Computed values

1. amorphous Si2N2O (1.7 NH2/nm², 3.4 OH/nm², 3.4 NH/nm²), RuO4 adsorbed, simulation cell cross-section 1.18 nm²: HSE06-D3(BJ)//r²SCAN+rVV10 (remark: not checked against measurements; an electron probably moves on adsorption; one patch of a glass that a learned potential made; the slab has a lower form) molecular adsorption energy (negative if bound) -0.55 eV
2. clean copper (111) surface, bis(ethylcyclopentadienyl)ruthenium adsorbed on a full inhibitor layer of acetic acid (bound by AcOH → C2H3O2* + ½ H2; 6.7 per nm²), simulation cell cross-section 1.48 nm²: optB88-vdW//r²SCAN+rVV10 (remark: not checked against measurements) molecular adsorption energy (negative if bound) -0.66 eV
3. methylated amorphous SiO2 (a model of SiOCH), with 2.8 Si-CH3 and 1.4 OH per nm², SiH2I2 adsorbed, 1.45 nm² cell: HSE06-D3(BJ)//r²SCAN+rVV10 (remark: not checked against measurements; one patch of a glass that a learned potential made; the slab may have a lower form) molecular adsorption energy (negative if bound) -0.85 eV
4. clean ruthenium (0001) surface, (1,3-cyclohexadiene)(p-cymene)ruthenium adsorbed on a full inhibitor layer of acetylacetone (enol) (bound by Hacac → C5H7O2* + ½ H2; 2.5 per nm²), simulation cell cross-section 1.57 nm²: optB88-vdW//r²SCAN+rVV10 (remark: not checked against measurements) molecular adsorption energy (negative if bound) -1.23 eV
5. amorphous Al2O3 with 7.2×10¹⁴ OH/cm², trimethylgallium adsorbed on a full inhibitor layer of (dimethylamino)trimethylsilane (bound by SiMe3(NMe2) + H* → SiC3H9* + C2H7N; 2.7 per nm²), less one molecule per cell,, simulation cell cross-section 1.11 nm²: rev-vdW-DF2//r²SCAN+rVV10 (remark: not checked against measurements; one patch of a glass that a learned potential made; the slab has a lower form) molecular adsorption energy (negative if bound) -1.06 eV
6. clean molybdenum (110) surface, MoCl5 adsorbed on a full inhibitor layer of butylphosphonic acid (bound by BuPO3H2 → PC4H10O3* + ½ H2; 5.9 per nm²), less one molecule per cell,, simulation cell cross-section 1.54 nm²: rev-vdW-DF2//r²SCAN+rVV10 (remark: not checked against measurements; the adsorbed precursor is ionized, so this holds only at about one per cell; the reference layer relaxed to a lower form) molecular adsorption energy (negative if bound) -1.84 eV
7. clean (100)-oriented TiN surface, bis(cyclopentadienyl)ruthenium adsorbed on a full inhibitor layer of pyridine (bound by pyridine → C5H4N* + ½ H2; 4.5 per nm²), less one molecule per cell,, simulation cell cross-section 1.78 nm²: r²SCAN+rVV10 (remark: not checked against measurements) molecular adsorption energy (negative if bound) -0.60 eV
8. clean tungsten (110) surface, trimethylamine adsorbed, simulation cell cross-section 1.13 nm²: optB88-vdW//r²SCAN+rVV10 (remark: not checked against measurements) molecular adsorption energy (negative if bound) -1.27 eV
9. bare C54 TiSi2(001) surface, tetraisopropoxohafnium adsorbed, simulation cell cross-section 1.57 nm²: RPBE//r²SCAN+rVV10 (remark: not checked against measurements; includes a rearrangement of the surface; the slab has a lower form) molecular adsorption energy (negative if bound) -0.66 eV
10. a-Si3N4 surface bearing 4.3 NH2 groups and 4.3 NH groups per nm², isopropoxodimethylaluminium adsorbed, simulation cell cross-section 1.16 nm²: optB88-vdW//r²SCAN+rVV10 (remark: not checked against measurements; one patch of a glass that a learned potential made; the slab has a lower form) molecular adsorption energy (negative if bound) -1.99 eV
11. Cu2O(100) with 5.6×10¹⁴ cm⁻² bridging OH (copper native oxide model), H2 adsorbed, simulation cell cross-section 1.43 nm²: rev-vdW-DF2//r²SCAN+rVV10 (remark: not checked against measurements) molecular adsorption energy (negative if bound) -0.07 eV
12. amorphous Ta2O5 with 4.7 OH per nm², tetrakis(dimethylamido)hafnium adsorbed on a full inhibitor layer of acetic acid (bound by AcOH + OH* → C2H3O2* + H2O; 3.9 per nm²), less one molecule per cell,, 1.27 nm² cell: rev-vdW-DF2//r²SCAN+rVV10 (remark: not checked against measurements; one patch of a glass that a learned potential made; the slab has a lower form) molecular adsorption energy (negative if bound) -1.24 eV
13. model native oxide of W: a-WO3, 4.1 OH nm⁻², HfCl4 adsorbed on a full inhibitor layer of acetic acid (bound by AcOH + OH* → C2H3O2* + H2O; 3.4 per nm²), simulation cell cross-section 1.46 nm²: HSE06-D3(BJ)//r²SCAN+rVV10 (remark: not checked against measurements; one patch of a glass that a learned potential made) molecular adsorption energy (negative if bound) -1.46 eV
14. amorphous TiO2 with 4.1×10¹⁴ OH/cm², TiCl4 adsorbed on a full inhibitor layer of acetic acid (bound by AcOH + OH* → C2H3O2* + H2O; 4.1 per nm²), less one molecule per cell,, simulation cell cross-section 1.46 nm²: HSE06-D3(BJ)//r²SCAN+rVV10 (remark: not checked against measurements; one patch of a glass that a learned potential made) molecular adsorption energy (negative if bound) -0.97 eV
15. amorphous HfO2 with 6.7×10¹⁴ OH/cm², tetrakis(dimethylamido)hafnium adsorbed on a full inhibitor layer of benzenethiol (bound by PhSH + OH* → C6H5S* + H2O; 4.2 per nm²), simulation cell cross-section 1.19 nm²: ωB97M-V//r²SCAN+rVV10 (remark: not checked against measurements; one patch of a glass that a learned potential made) molecular adsorption energy (negative if bound) -0.83 eV
16. Si(100)-2×1:H, with a single H on every dimer atom, SiH4 adsorbed, simulation cell cross-section 1.18 nm²: HSE06-D3(BJ)//r²SCAN+rVV10 (remark: not checked against measurements) molecular adsorption energy (negative if bound) -0.29 eV
17. clean platinum (111) surface, bis(cyclopentadienyl)dihydridomolybdenum adsorbed, simulation cell cross-section 1.07 nm²: RPBE//r²SCAN+rVV10 (remark: not checked against measurements; its electronic state is in doubt; the adsorbed molecule has a nearly broken bond) molecular adsorption energy (negative if bound) -0.43 eV
18. hydroxylated m-ZrO2(-111) with 4.5 bridging OH/nm², RuO4 adsorbed, simulation cell cross-section 1.33 nm²: r²SCAN+rVV10 (remark: not checked against measurements; includes a rearrangement of the surface) molecular adsorption energy (negative if bound) -1.44 eV